Calculated properties

| Compound | Case | Method | Remark | Result | experimental value |
|---|---|---|---|---|---|
| α-cristobalite SiO2(101) surface with 4.9 single silanol groups/nm² | reaction O-SiH3* + iPrOH → O-SiH2(OiPr)* + H2 (co-reactant's ligand exchange; following O-H* + SiH3(NiPr2) → O-SiH3* + HNiPr2; the grafted Si is bonded to one O of the surface), 1.63 nm² cell | HSE06-D3(BJ)//r2SCAN+rVV10 with a CCSD(T) cluster correction | not checked against measurements | pre-reaction adsorption energy (negative = energetically favorable) -0.88 eV; energy of the separated products relative to the separated reactants -1.41 eV; net energy change for adsorption plus surface reaction, starting from separated reactants and excluding product desorption -1.47 eV; desorption energy of the gas-phase product 0.06 eV | - |
| Si | Ni_Si defect | DFT-HSE06 | less sure for a partly filled d or f shell; this method missed its lab check | ε(1+/0) − E_v 0.21 eV; E_c − ε(1+/0) 0.94 eV | Si (Fd-3m): defect level above the valence band 0.14 eV (single crystal, for Ni, donor), defect level above the valence band 0.17 eV (single crystal, for Ni, donor, substitutional, DLTS) |
| Mg replacing Al near the interface of an amorphous Al2O3 layer on amorphous InGa3Zn2O8 | 0.0 Å into the amorphous InGa3Zn2O8 from interface 1, at a site bonded to 5 O | DFT-HSE06 | one site in one model; shallow levels aren't counted | stable charge state q at E_F = E_V (amorphous InGa3Zn2O8) 1 e; q at E_F = E_CBM of amorphous InGa3Zn2O8 -1 e | - |
| a-HfO2 with OH coverage of 6.7 nm⁻² | surface Hf atom (bonded to 6 O, and to N of the adsorbate; 1.5 Å below the adsorbate-free surface's top heavy atom) beside reacted Al(NMe2)3 (turned into C6H19AlN3 (with H from the slab, on Hf and O)), coverage 0.84 per nm² | HSE06 ΔSCF on r2SCAN+rVV10 geometries | its lab check passed, but had no case like this; one small patch, and a learned potential made the glass; other products may be lower; less sure for a transition metal in a compound | Hf 4f7/2 core-level shift with respect to the substrate line 0.62 eV | - |
| Si-N bond breaking by aqueous N(CH3)4⁺/OH⁻ etchant in the Si nitride model cluster Si(NHSiH3)F2-NHSiH3 | 3 further explicit waters, etchant at 1 mol/L, its parts already together, an alternative to the lowest path found, associative path | r2SCAN-D4/SMD//B3LYP-D4 | this method missed its lab check; the vibrations don't confirm a saddle; ωB97M-V's Si-N barriers are far below those from measured etch rates | activation free energy at 25 °C (largest rise from the reactants or any earlier minimum) 42.6 kJ mol⁻¹ | - |
| one P atom on free-standing monolayer h-BN with a four-atom hole (one N and its three neighbours) | where it lands | RPBE-D3(0) on r2SCAN+rVV10 geometries | bonds of the sheet break open | magnetic moment from the integrated net spin density 1 Bohr magnetons; maximum magnitude of an atomic moment opposed to the main moment, PAW-sphere integrated 0.09 Bohr magnetons; μ_max (PAW sphere) 0.32 Bohr magnetons | - |
| substitutional Hf on the Si site 2.3 Å below the Mo/Si-terminated (110) surface of tetragonal MoSi2 | - | rev-vdW-DF2 | - | vertical position of Hf above the clean surface's outermost atoms -2.13 Å; distance of Hf from the ideal lattice position 0.15 Å; nearest-neighbor Hf–Mo distance 2.65 Å; nearest-neighbor Hf–Si distance 2.68 Å; Bader effective charge of Hf 1.22 e; largest atomic displacement in the host lattice 0.32 Å | - |
| corundum (Al2O3) | (Hf_Al–F_O) defect complex, in its lowest form at each charge | DD-r2SCAN | the supercell may bias an open shell's anisotropy; not checked against measurements | lowest principal elastic dipole moment at charge -1 and E_F = E_v (positive sign: defect expands the lattice) 14.7 eV; intermediate principal value of the force dipole tensor (elastic dipole, positive for dilation of the crystal) in the -1 charge state, E_F at the valence band top 26.6 eV; largest principal value of the elastic dipole tensor in charge state -1 with the Fermi level at the VBM (positive for lattice expansion) 36.8 eV | - |